Compound & Space group & Method & Result \\
\hline
NASICON-type NaTi₂As₃O₁₂ & - & r2SCAN & computed Kane energy of the transition across the least direct gap 0.00 eV \\
ordered Ga₂Ge₀.₅Si₀.₅S₂ & #160 & r²SCAN+rVV10 & density 3.89 g/cm³; energy above competing phases 30 meV/atom; cohesive energy 3.92 eV/atom \\